According to r²SCAN, BaRu2Si2 (110) (Fddd, no. 70) has an E_vac − EF of 3.82 eV.
According to r²SCAN, CoNiAl2 (331) (Fm-3m, no. 225) has an E_vac − EF of 4.75 eV.
According to PBEsol, HfZr2Ge (120) (P42/n, no. 86) has an E_vac − EF of 3.78 eV.
At the r²SCAN+rVV10 level, Os2TiSn (110) (Fm-3m, no. 225) shows an E_vac − EF of 4.58 eV.
According to r²SCAN+rVV10, Ti2Ga2N (0001) (P-3m1, no. 164) has an E_vac − EF of 4.34 eV.
At the r²SCAN level, the (110) surface of Ni2TiIn (Fm-3m) (no spin) shows an E_vac − EF of 4.40 eV.
According to r²SCAN, TiPt5Si (118) (I4/mmm, no. 139) has an E_vac − EF of 5.29 eV.
At the r²SCAN level, Ni12Cu2Al13Ge2 (130) (P4/m, no. 83) (no spin) shows an E_vac − EF of 4.75 eV.
At the r²SCAN+rVV10 level, the (001) surface of CuNb7S16 (P2/c) shows an E_vac − EF of 6.12 eV.
According to r²SCAN, NaCu4Cd2Ga5 (110) (P4/mbm, no. 127) has an E_vac − EF of 3.81 eV.
According to r²SCAN, the (001) surface of CaCo2Si2 (I4/mmm) (another cut, no spin) has an E_vac − EF of 1.93 eV.
At the r²SCAN level, BiRuS (210) (P213, no. 198) shows an E_vac − EF of 4.54 eV.
According to r²SCAN, Hf5Zr2N2 (401) (C2/m, no. 12) has an E_vac − EF of 3.65 eV.
At the r²SCAN level, Pd6GaSb (113) (P4/mmm, no. 123) shows an E_vac − EF of 4.67 eV.
At the r²SCAN level, the (2-1-11) surface of Fe12CN2 (P312) shows an E_vac − EF of 4.24 eV.
According to r²SCAN, Fe2Al2N (001) (P-4m2, no. 115) has an E_vac − EF of 3.57 eV.
At the r²SCAN level, YFeSi (001) (P4/nmm, no. 129) shows an E_vac − EF of 2.83 eV.
According to r²SCAN, Sr2FeMoO6 (210) (Fm-3m, no. 225) has an E_vac − EF of 3.34 eV.
At the r²SCAN level, CsCl-type ZrOs (211) shows an E_vac − EF of 3.38 eV.
At the r²SCAN level, NaTa2Si4N8 (010) (Pnnm, no. 58) shows an E_vac − EF of 1.97 eV.
At the r²SCAN level, CuNi2S4 (310) (Fd-3m, no. 227) shows an E_vac − EF of 5.54 eV.
At the r²SCAN+rVV10 level, the (021) surface of Ni12In6TaTe12 (P21/m) (no spin) shows an E_vac − EF of 4.78 eV.
According to r²SCAN, the (310) surface of Ti4NiCd4 (I4/mmm) has an E_vac − EF of 3.98 eV.
According to PBEsol, AcNi2B2 (112) (I4/mmm, no. 139) (no spin) has an E_vac − EF of 3.38 eV.
At the PBEsol level, V11Se16 (100) (P-1, no. 2) shows an E_vac − EF of 4.81 eV.
According to r²SCAN, PdSn4 (10-12) (P3121, no. 152) has an E_vac − EF of 4.37 eV.
At the r²SCAN level, PrRu2B2 (010) (Fddd, no. 70) shows an E_vac − EF of 3.94 eV.
At the r²SCAN+rVV10 level, Na2Zr3O2N2 (0001) (P-3m1, no. 164) shows an E_vac − EF of 3.76 eV.
According to r²SCAN, the (511) surface of ZrAl2 (Cmmm) has an E_vac − EF of 4.03 eV.
According to r²SCAN+rVV10, the (010) surface of Rb2PtGe2 (P-1) has an E_vac − EF of 1.61 eV.
According to r²SCAN, ZrNb6Al5 (20-21) (P6/mmm, no. 191) has an E_vac − EF of 4.15 eV.
At the r²SCAN level, SrPd2As2 (105) (I4/mmm, no. 139) shows an E_vac − EF of 3.32 eV.